An O atom (bonded to 1 In, 1 Ga and 1 Zn at 1.82 to 2.15 Å) in amorphous InGaZnO4 with a low mass density of 5.53 g cm⁻³ (quenched structure 1, no defects) was studied in HSE06 on r²SCAN geometries (remark: such values missed their lab check; a learned potential made the glass), where its quadrupole coupling C_Q of ¹⁷O equals 5.33 MHz.

The reaction Ge2H6 → Ge2H5* + H* (with the H going to the surface's O, opening one of the surface's Si-O bonds) on dried amorphous SiO2, with strained, exposed Si and 1.4 free OH per nm² (1.45 nm² cell) was studied in optB88-vdW//r²SCAN+rVV10 (remark: not checked against measurements; one patch of a glass that a learned potential made; the slab has a lower form), where its reaction energy (from the separated reactants to the adsorbed products) equals -1.37 eV.

A complex of O-site F and the H interstitial (F_O–H_i) in monoclinic hafnium oxide (charge -1, spin 1/2, on the O site with 3 Hf at a mean 2.08 Å, about C1 symmetry, nucleus: O with 3 Hf at 2.01 to 2.11 Å, 3.53 Å from the atom with the most spin) was studied in PBEsol on HSE06 geometries (remark: this charge is never the stable one), where its isotropic ¹⁷O hyperfine coupling a equals -3.99 MHz, its axial ¹⁷O hyperfine coupling b (A∥ = a + 2b) equals -2.84 MHz, its quadrupole coupling eQVzz/h of ¹⁷O equals 0.70 MHz and its net spin on the atom (in its Voronoi cell) equals 0.051 electrons.

Within rev-vdW-DF2, SiH2(a) → SiH(a) + H(a) on the Ru(0001) facet (remark: not checked against measurements) is found to have a reaction energy (each species adsorbed separately) of -0.13 eV.